First-principles data

* bare Mo(110) versus 4H-SiC(0001), with one OH on each top Si atom, initial uptake of MoOCl4 with no inhibitor, p_precursor = 10 Pa: transition-state theory on r2SCAN+rVV10 (no better than guessing on published processes) (remark: this method missed its lab check on sticking probabilities; first steps on ideal surfaces, not a film's selectivity; this approach missed its lab check on selectivity; uptake on Mo(110) may be too high; uptake on hydroxylated SiC may be too high) decades of uptake selectivity, Mo(110) over hydroxylated SiC, at 250 °C 10.9, decades of uptake selectivity, Mo(110) over hydroxylated SiC, at 400 °C 9.7, decades of uptake selectivity, Mo(110) over hydroxylated SiC, at 550 °C 8.9